At the r²SCAN level, Ti substituting for Sc at the Σ3 (112)[1-10] symmetric tilt grain boundary in L12 Al3Sc (substituting for Sc 0.9 Å from the boundary plane, one solute atom per 1.64 nm²) (remark: not checked against measurements) shows an E_seg relative to a substitutional site in bulk Al3Sc (negative if bound) of 0.03 eV.